Computed values

2H-GaCuO2 (P63/mmc), neutral Cu vacancy, 32-atom cell by DFT (r2SCAN) => M_tot per cell 1 Bohr magnetons, maximum spin magnetic moment on a single atom 0.157 Bohr magnetons
(010) Al₄P₂AsSb surface (#8), 8.1 Å film by DFT (PBEsol) => E_vac − E_VBM 5.37 eV
wurtzite ZnS (#186), under -0.5% of biaxial strain in the (0001) plane by DFT (r2SCAN) => calculated largest eigenvalue gap in the neighborhood of the Fermi level 2.595 eV, calculated highest occupied to lowest unoccupied eigenvalue gap 2.595 eV [lab value: unstrained ZnS (2H, P63mc): band gap = 3.91 eV (2 K, gap at Gamma)]
(110) YHg surface (#221), 10.4 Å film by PET-MAD-S 1.6 (machine-learned potential) => surface energy γ 1.07 J/m^2
Mo₂CrN₃ (#187) by DFT (PBEsol) => electronic density of states near the Fermi level (within about 0.4 eV) 0.649 states/eV per atom
wurtzite SiGe (P63mc), (10-10) surface, 10.2 Å film, hydrogen-capped by DFT (PBEsol) => nucleus-to-nucleus film thickness excluding hydrogen atoms 7.828 angstrom, minimum interatomic distance excluding H atoms 2.390 angstrom
CoNiPt2 (I4/mmm) by DFT (PBEsol) => electronic density of states near the Fermi level (within about 0.4 eV) 1.314 states/eV per atom, spin polarisation near the Fermi level -42.99 %, VRH shear modulus G 117.2 GPa, E_Hill 304.6 GPa, Γ-point frequency of the computational cell's topmost phonon branch 241.8 cm⁻¹, maximum spin magnetic moment on a single atom 1.877 Bohr magnetons
GeSc₂SeTeS₂ (#44) by PET-OMAD-S (machine-learned potential) => E_form -1.18 eV atom⁻¹